DFT results

Nb on Mo's site beside O on Se's site in free-standing monolayer 2H-MoSe2 / rev-vdW-DF2 (remark: such values missed their lab check) / (+/0) defect level above the top of the valence band: -0.28 eV / (+/0) defect level below the bottom of the conduction band: 1.77 eV / charge-state transition energy E(+1/0) on the absolute vacuum scale: -5.81 eV / (0/−) defect level above the top of the valence band: 0.44 eV / (0/−) defect level below the bottom of the conduction band: 1.05 eV / charge-state transition energy E(0/-1) on the absolute vacuum scale: -5.09 eV
Pt adatom on freestanding monolayer 1T-SnSe2 / r2SCAN+rVV10 (remark: the adatom has sunk in, nearly as a split interstitial; not checked against measurements) / binding energy of the free neutral atom to the sheet (positive if bound): 5.42 eV
amorphous In-Ga-O with In:Ga = 1:5, In atom (bonded to 6 O; 3.46 Å from the defect) at interstitial H (charge +1; as a hydroxyl; nearest metals Ga at 2.4 Å, Ga at 2.5 Å, Ga at 2.6 Å, Ga at 3.0 Å and Ga at 3.4 Å) / LAK on r2SCAN geometries (remark: such values missed their lab check, which had only other elements; a learned potential made the glass) / quadrupole coupling constant C_Q of ¹¹⁵In: 187 MHz
reaction RhO(EtCp)* → RhO* + (EtCp)* on Rh(100) / harmonic transition-state theory on optB88-vdW//rev-vdW-DF2 (remark: the same calculation in rev-vdW-DF2 missed its lab check on barriers; further bonds break past the saddle) / log10 kb (s⁻¹ per site, unit coverages) at 300 °C: 5.9